DFT results

Task: estimate the ωB97M-V//ωB97X-D3(BJ) result for the gas-phase dissociation PtHMe3 → PtMe3 + H (remark: not checked against measurements).
Answer: BDE(0 K) 2.32 eV

Q: What does CCSD(T)//ωB97X-D3(BJ) give for the gas-phase dissociation SiMe2(NEt2) → SiMe2 + NEt2 (remark: not checked against measurements)?
A: The BDE(0 K) is 2.89 eV.

Q: What does r²SCAN-D4//ωB97X-D3(BJ) give for the gas-phase dissociation GeH2(SMe2) → GeH(SMe2) + H (remark: not checked against measurements)?
A: The BDE(0 K) is 2.88 eV.

Q: What does ωB97M-V//ωB97X-D3(BJ) give for the gas-phase dissociation AsO(OH)2 → As(OH)2 + O (remark: not checked against measurements)?
A: The BDE(0 K) is 3.52 eV.

Q: What does ωB97M-V//ωB97X-D3(BJ) give for the gas-phase dissociation PhEt → CH2Ph + CH3 (parent molecule: ethylbenzene) (remark: not checked against measurements)?
A: The BDE(0 K) is 3.33 eV.

Q: What does PBE0-D3(BJ)//ωB97X-D3(BJ) give for the gas-phase bond fission of MoF₂Cl yielding MoF₂ + Cl (remark: not checked against measurements)?
A: The BDE(0 K) is 4.15 eV.

Q: What does PBE0-D3(BJ)//ωB97X-D3(BJ) give for the loss of SiH₃ from Ir(SiH₃)(CO) to give Ir(CO) in the gas phase (remark: not checked against measurements; includes a large, rough spin-orbit shift)?
A: The BDE(0 K) is 2.82 eV.

Q: What does r²SCAN-D4//ωB97X-D3(BJ) give for the gas-phase dissociation YOBr → YO + Br (remark: not checked against measurements)?
A: The BDE(0 K) is 4.18 eV.

Q: What does CCSD(T)//ωB97X-D3(BJ) give for the gas-phase dissociation Al(nPr)Cl → AlCl + nPr (remark: not checked against measurements)?
A: The BDE(0 K) is 1.25 eV.

Task: estimate the r²SCAN-D4//ωB97X-D3(BJ) result for the gas-phase bond fission of InFCl yielding InF + Cl (remark: not checked against measurements).
Answer: BDE(0 K) 1.93 eV

Q: What does B2GP-PLYP-D3(BJ)//ωB97X-D3(BJ) give for the gas-phase bond fission of SeOF yielding SeF + O (remark: not checked against measurements)?
A: The BDE(0 K) is 4.29 eV.

Q: What does CCSD(T)//ωB97X-D3(BJ) give for the gas-phase dissociation SiH2Me2 → SiHMe2 + H (remark: not checked against measurements)?
A: The BDE(0 K) is 3.98 eV.

Q: What does r²SCAN-D4//ωB97X-D3(BJ) give for the gas-phase bond fission of CBr₂ yielding CBr + Br (remark: not checked against measurements)?
A: The BDE(0 K) is 2.78 eV.

Task: estimate the PBE0-D3(BJ)//ωB97X-D3(BJ) result for the gas-phase bond fission of TiH₃Cl yielding TiH₃ + Cl (remark: not checked against measurements).
Answer: BDE(0 K) 4.40 eV

Task: estimate the B2GP-PLYP-D3(BJ)//ωB97X-D3(BJ) result for the gas-phase atomization of HfF to Hf + F (remark: not checked against measurements; an atom's spin-orbit lowering may be too small).
Answer: BDE(0 K) 6.87 eV

Task: estimate the B2GP-PLYP-D3(BJ)//ωB97X-D3(BJ) result for the gas-phase dissociation SiFBr3 → SiBr3 + F (remark: not checked against measurements).
Answer: BDE(0 K) 6.31 eV